With DFT-r2SCAN, we obtain for the (001) surface of Fe4Ni5Zn (Pmmm) an energy of adsorption of OH (r²SCAN meta-GGA) of -0.80 eV, an energy of adsorption of OOH (r²SCAN meta-GGA) of 2.74 eV and a r2SCAN adsorption energy difference (OH minus OOH) of -3.54 eV.
Calculations on Al₇Pt₄Ca₃ (C2/m, monoclinic) with DFT-r2SCAN (remark: −1.77 eV on another face) yield an energy of adsorption of OH (r²SCAN meta-GGA) of -1.99 eV.